Task: estimate the RPBE//r2SCAN+rVV10 result for the etch step (*O)3SiF + HF(g) → (*O)2SiF2 + *OH (HF breaking the Si-O back bond) on amorphous SiO2 (4.1 OH/nm²) (one Si at the site coordinated before the step to F at 1.58 Å and O at 1.60, 1.61 and 1.63 Å, 1.45 nm² simulation cell) (remark: not checked against measurements; one patch of a glass that a learned potential made; one site of one small amorphous model; the reference surface relaxed to a lower form; the surface is metastable, as it has a lower form).
Answer: adsorption energy before reaction (negative if bound) -0.11 eV and product energy with respect to the separated reactants -1.24 eV

Q: What does LAK on r2SCAN geometries give for an O atom (bonded to 1 In, 1 Ga and 2 Zn; 3.59 Å from the defect) at interstitial H (charge -1; as a hydroxyl; nearest metals Zn at 2.5 Å, Ga at 2.6 Å, Zn at 2.6 Å, Ga at 2.8 Å and In at 2.8 Å) in amorphous InGaZnO4 (cooled at 270 K/ps) (remark: such values missed their lab check; a learned potential made the glass; it may ionize in a larger cell; metals trap two of the electrons, and in HSE06 such forms are almost never as stable as charge +1)?
A: The ¹⁷O C_Q is 3.61 MHz.